Simulation summary

Compound, Symmetry, Case, Functional, Remark, Result
Ta2NbC3, C2/m, -, PBEsol, -, DOS near EF (about ±0.4 eV) 0.318 states/eV per atom
TiMoN2, Cc, -0.75% biaxial strain in the (100) plane, optB88-vdW, -, DOS near EF (about ±0.4 eV) 0.417 states/eV per atom
MgTi2O4, Fd-3m, -, PBEsol, -, DOS near EF (about ±0.4 eV) 0.570 states/eV per atom; spin polarization near EF 6.70 %; largest on-site spin moment 0.127 Bohr magnetons
AsAl3B2N6, P3m1, -, PBE, doubtful, DOS near EF (about ±0.4 eV) 0.254 states/eV per atom